First-principles data

With PBE, we obtain for hexagonal Pt6GeSi2 (P-62m) (-1% (0001) biaxial strain) (remark: doubtful) an E_strain of 0.884 meV atom⁻¹.
With PBEsol, we obtain for tetragonal lithium zinc thiophosphate (LiZnPS4) (I-4) (-4.5% (001) biaxial strain, out-of-plane dimension fixed) an E_strain of 19.80 meV atom⁻¹ and a mean in-plane normal stress in the tension-positive convention of -3.600 GPa.
With PBEsol, we obtain for Cd2PI (R3m) (-0.75% biaxial strain in the (0001) plane) an E_strain of 1.238 meV atom⁻¹ and a mean in-plane normal stress in the tension-positive convention of -0.784 GPa.
Calculations on PdNi3 (C2/m) (+2.4% uniaxial strain along [001]) with MEAM (force field) yield an E_strain of 2.665 meV atom⁻¹ and a uniaxial stress (+ tensile, − compressive) of 3.026 GPa.
With PET-MAD-S 1.6 (machine-learned potential), we obtain for orthorhombic NaIO2F2 (Cmcm) (+1.2% (010) biaxial strain) an E_strain of 1.239 meV atom⁻¹ and a mean in-plane normal stress in the tension-positive convention of 1.028 GPa.
Calculations on orthorhombic PdZnPb8 (C222) (+0.8% (010) biaxial strain) with PET-OMAD-S (machine-learned potential) yield an E_strain of 0.547 meV atom⁻¹ and a mean in-plane normal stress in the tension-positive convention of 0.386 GPa.
Calculations on orthorhombic CdZn2O3 (Cmc21) (+2% (001) biaxial strain, out-of-plane dimension fixed) with PBE (remark: doubtful) yield an E_strain of 8.025 meV atom⁻¹.
Calculations on Ti (Fm-3m) (+3% biaxial strain in the (110) plane, other dimensions held) with EAM (force field) yield an E_strain of 24.75 meV atom⁻¹ and a mean in-plane normal stress in the tension-positive convention of 7.044 GPa.